First-principles data

When a CsRbTe3(1 1 0) slab (#36) (slab thickness = 20.5 Å) is calculated with HSE12, the calculated smallest direct gap is 1.700 eV.
When an AgCaS3Y(1 0 0) slab (#11) (slab thickness = 21.9 Å) is calculated with HSE06, the calculated smallest direct gap is 1.685 eV.
We ran HSE06 on the (100) surface of Zn5S4Se (I-4m2) (3.8 Å film) and found that its calculated smallest direct gap is 3.719 eV.
We ran GW (G₀W₀@PBEsol) on Br4I2Rb2Te (#87) and found that its calculated smallest direct gap is 3.490 eV.
We ran HISS on a Sc2Te3(0 1 0) slab (#71) (slab thickness = 8.7 Å) and found that its calculated smallest direct gap is 1.755 eV.
We ran r2SCAN on a TeZn(11-20) slab (#181) (slab thickness = 11.4 Å) and found that its calculated smallest direct gap is 0.752 eV. Experiment gives bulk TeZn (F-43m) a band gap of 2.28 eV (298 K).
When a H6Mg2Ru(1 1 1) slab (#225) (slab thickness = 3.8 Å) is calculated with HSE12, the calculated smallest direct gap is 5.319 eV.
We ran HSE06 on a (101) film of Ca3W2N6 (about 8 Å thick (on the ordered crystal's own axes), with As for the outermost N) and found that its calculated smallest direct gap is 1.242 eV.
We ran rVV10 on a sheet of HgTeSe2 (C2/m) (1 layer) and found that its calculated smallest direct gap is 1.545 eV.
We ran HISS on an AlO3Si(10-10) slab (#162) (slab thickness = 12.3 Å) and found that its calculated smallest direct gap is 5.902 eV.
We ran HSE06 on a rutile O2Pb(1 1 0) slab (slab thickness = 10.6 Å) and found that its calculated smallest direct gap is 0.897 eV.
We ran HSEsol on the (11-20) surface of HgGa4As4S (R3m) (6.0 Å film) and found that its calculated smallest direct gap is 1.398 eV.
When a F5K4Rb(1 1 0) slab (#12) (slab thickness = 10.8 Å) is calculated with HSE06, the calculated smallest direct gap is 5.888 eV.
When a CaF6Ti(0 0 1) slab (#225) (slab thickness = 12.3 Å) is calculated with r2SCAN+D3(BJ), the calculated smallest direct gap is 5.164 eV.
When a sheet of SnAt2 (P63mc) (1 layer) is calculated with HSE06, the calculated smallest direct gap is 2.607 eV and the hole mass (harmonic mean over directions) is 0.725 m_e.
We ran PBEsol on the (110) surface of Li2BrI (I-42d) (8.6 Å film) and found that its calculated smallest direct gap is 4.574 eV.
When the (110) surface of CdPo (F-43m) (11.8 Å film) is calculated with N12-SX, the calculated smallest direct gap is 1.153 eV.
When BaAs3 (P21/c) is calculated with HSE06, the calculated smallest direct gap is 1.847 eV.
We ran HSE06 on a F3Tl(0 1 0) slab (#62) (slab thickness = 10.6 Å) and found that its calculated smallest direct gap is 3.570 eV.
When the (11-20) surface of NaBC (P63/mmc) (5.6 Å film) is calculated with HSE06, the calculated smallest direct gap is 1.641 eV.
We ran HISS on KNaPH (P3m1) and found that its calculated smallest direct gap is 2.495 eV and its hole mass (harmonic mean over directions) is 0.986 m_e.
We ran PBEsol on an As4Ga2In3Sb(11-20) slab (#160) (slab thickness = 4.2 Å) and found that its calculated smallest direct gap is 1.560 eV.
When an AuSbSe3Sr(0 1 0) slab (#11) (slab thickness = 8.0 Å) is calculated with r2SCAN, the calculated smallest direct gap is 1.282 eV.
When Ag2Se3Si (#14) is calculated with HISS+SOC, the calculated smallest direct gap is 2.235 eV.
When the (010) surface of YbTaO4 (P2/c) (16.0 Å film) is calculated with HSE06 (remark: 4f levels left out), the calculated smallest direct gap is 5.858 eV.
When a 2D sheet of OSbSe (#5) (4-layer) is calculated with rVV10, the calculated smallest direct gap is 1.057 eV.
We ran HSEsol on AlBInP3 (#44) and found that its calculated smallest direct gap is 1.148 eV.
We ran PBEsol on a C2HfSi(0 1 0) slab (#26) (slab thickness = 6.2 Å) and found that its calculated smallest direct gap is 0.712 eV.
We ran HSEsol on a Cl6NaRb2Rh(11-20) slab (#164) (slab thickness = 10.4 Å) and found that its calculated smallest direct gap is 3.132 eV.
When LaPtI (P-3m1) is calculated with HISS, the calculated smallest direct gap is 1.559 eV and the hole mass (harmonic mean over directions) is 0.698 m_e.
We ran TM on a (11-20) film of Sr2BiI (about 10 Å thick (on the ordered crystal's own axes)) and found that its calculated smallest direct gap is 0.895 eV.
We ran r2SCAN on a Lu2O5Ti(0 0 1) slab (#63) (slab thickness = 15.4 Å) and found that its calculated smallest direct gap is 3.493 eV.